* InAlPSb (#160), P-site Ge, 1/7 substitution: TPSS (remark: doubtful: it includes the strain energy of another functional's geometry) substitution energy 1.3 eV
* ordered Sc0.75In0.25N (#12): PET-OMat-S (machine-learned potential) formation energy -1.4 eV per atom